First-principles data

* diamond (carbon), Cl_{C}, minimum-energy configuration at every charge state: r2SCAN relaxation volume (charge -1, Fermi level at the valence band top) 12.7 Å³, relaxation volume (charge -1, Fermi level at the conduction band bottom) 11.8 Å³, slope of the formation energy with tensile biaxial strain in the (001) plane (charge -1, Fermi level at the valence band top, minimum over orientations) -791 meV/%, slope of the formation energy with tensile biaxial strain in the (001) plane (charge -1, Fermi level at the valence band top, maximum over orientations) -558 meV/%, slope of the formation energy with tensile strain under uniaxial stress along [110] (charge -1, Fermi level at the valence band top, minimum over orientations) -595 meV/%, slope of the formation energy with tensile strain under uniaxial stress along [110] (charge -1, Fermi level at the valence band top, maximum over orientations) -186 meV/%
* c-boron nitride, V_{N}–C_{N}, minimum-energy configuration at every charge state: DD-r²SCAN (remark: not checked against measurements) relaxation volume (charge 0) 0.9 Å³, slope of the formation energy with tensile biaxial strain in the (001) plane (charge 0, minimum over orientations) -45 meV/%, slope of the formation energy with tensile biaxial strain in the (001) plane (charge 0, maximum over orientations) -15 meV/%, slope of the formation energy with tensile strain under uniaxial stress along [110] (charge 0, minimum over orientations) -37 meV/%, slope of the formation energy with tensile strain under uniaxial stress along [110] (charge 0, maximum over orientations) -8 meV/%